Calculated properties

PBEsol on HSE06 geometries gives the F_O-Y_Zr associate in baddeleyite (O₂Zr) (charge +1, spin 1/2, on the O site with 3 Zr at a mean 2.09 Å, about C1 symmetry, nucleus: Zr with 7 O at 2.06 to 2.27 Å, 4.3 Å from the atom with the most spin) a ⁹¹Zr quadrupole coupling constant CQ of -32.1 MHz and a site spin magnetisation (Voronoi-cell integration) of -0.001 electrons.